[r2SCAN+rVV10] TmNiSb(110) (F-43m) on Rb2O(100) (Fm-3m): work of separation = 0.452 J m-2, shortest interatomic distance across the interface = 3.48 Å, interface dipole potential step ΔV = 2.28 eV